r2SCAN, intrinsic part, bands filled at 300 K gives Po1 Te1 [Cmcm, no. 63] (remark: two meshes differ by 35) a spin Hall conductivity in r2SCAN with the spin along its own flow of 51 ħ/e S/cm.